Crystal & Case & Functional & Remark & Core-level Zn 2p binding-energy shift (relative to its element's mean in the defect-free film) [eV] \\
\hline
a-InGaZnO4 & Zn atom (neighbours O at 1.85, 1.89 and 1.93 Å; nearest metal Ga at 3.00 Å; 3.32 Å from the defect) at an O vacancy (charge +2; the missing O was bonded to 1 Ga and 2 Zn; nearest metals Zn at 1.9 Å, Ga at 2.1 Å, Zn at 2.6 Å, Zn at 2.8 Å and Zn at 3.3 Å) & LAK ΔSCF on r2SCAN geometries & not checked against measurements; a learned potential made the glass; without the cell's charged background, about 0.2 eV higher per unit of positive charge & 0.31 \\